Calculated properties

PBE0 predicts that Ba2MgTe2F2 [P-4m2, no. 115] has a c33 of 51.88 GPa, a c44 of 25.44 GPa, a VRH Poisson's ratio of 0.278, a longitudinal sound velocity v_l (polycrystalline) of 3.729 km/s, a shear sound speed (polycrystalline) of 2.067 km/s and a Debye temperature Θ_D from the average sound velocity of 224.9 K. HSE06 hybrid DFT gives InSeH [P-1, no. 2] a density of states within about 0.2 eV of the Fermi energy of 0.186 states/eV per atom. GAM predicts that Sc2O2Se [P-3m1] has a Debye temperature Θ_D from the average sound velocity of 493.1 K. N12 predicts that Ca3Nb2O8 [C2/m, no. 12] has an E_f of -2.85 eV atom⁻¹. PET-MAD-S 1.6 (machine-learned potential) predicts that Y2ZnGa [Amm2] has a bulk modulus B of 58 GPa. HSE06 hybrid DFT predicts that Cu3In2Ge [P6/mmm, no. 191] has a density of states within about 0.2 eV of the Fermi energy of 0.325 states/eV per atom. MACE-MPA-0 (machine-learned potential) gives ScInSb2Se2Te4 [Pm, no. 6] (remark: doubtful: it includes the strain energy of another functional's geometry) an E_f of -0.54 eV atom⁻¹. DFT-LDA predicts that Ca3Pt4Zn [I4/mmm, no. 139] (remark: doubtful: it includes the strain energy of another functional's geometry) has an E_f of -0.68 eV atom⁻¹.